Simulation summary

## O6 Sc1 Ti3 (space group C2/m)
r2SCAN+U results
theoretical band gap: 1.13 eV

## Ba3 Ga1 N4 Ti1 (space group C2)
r2SCAN meta-GGA results
net magnetic moment: 0.00 μB/atom

## In2AlN2 (space group P-4)
r2SCAN meta-GGA results
density: 6.14 g/cm³
energy above competing phases: 57 meV/atom
cohesive energy: 4.23 eV/atom
states at Fermi level: 0.09 per eV per atom

## B2O3 (space group I213)
r2SCAN meta-GGA results
bulk modulus: 1 GPa
observed: B2O3 (amorphous): bulk modulus 13 GPa (adiabatic)

## Co3 Fe5 Ni2 (space group P2/m)
r2SCAN meta-GGA results
density: 8.33 g/cm³
energy above competing phases: 40 meV/atom
cohesive energy: 4.82 eV/atom
states at Fermi level: 0.43 per eV per atom

## Fe8 Nb1 Zr3(113) surface (space group P$\bar{4}$m2)
r2SCAN+rVV10 results
surface energy: 2.86 J/m2

## Bi1 O6 Rh1 Ru1 (space group Cc)
r2SCAN meta-GGA results
density: 8.03 g/cm³
energy above competing phases: 31 meV/atom
cohesive energy: 4.54 eV/atom
states at Fermi level: 0.15 per eV per atom

## Cr2 O5 W1 (space group C2/c)
r2SCAN+U results
volume: 10.7 Å³/atom

## Cu1 O1 (space group Cccm)
r2SCAN+U results
density: 6.73 g/cm³
observed: Cu1 O1 (tenorite, C2/c): density 6.51 g/cm³ (X-ray density)

## Co1 Mg4 Ni1(311) surface (space group F$\bar{4}$3m)
r2SCAN meta-GGA results
surface energy: 1.10 J/m2

## Co3 In2 Rh1 Ti2 (space group Pn$\bar{3}$m)
r2SCAN meta-GGA results
volume: 14.6 Å³/atom

## Nb2Cr4C3 (space group C2/m)
r2SCAN meta-GGA results
volume: 10.9 Å³/atom